compound, space group, case, theory, "nearest-neighbour Ti–Se distance, charge state +2 [Å]", "distance of the Ti atom from the lattice site, charge +2 [Å]", "nearest-neighbour Ti–Se distance, charge state +1 [Å]", "distance of the Ti atom from the lattice site, charge +1 [Å]", "nearest-neighbour Ti–Se distance, charge state 0 [Å]", "distance of the Ti atom from the lattice site, charge 0 [Å]"
MgZn7Se8, F-43m, "Ti on Zn's site, an ordered alloy, on the 4b site with 4 Se neighbours at a mean 2.47 Å", DD-RSH-CAM, 2.40, 0.02, 2.49, 0.03, 2.58, 0.01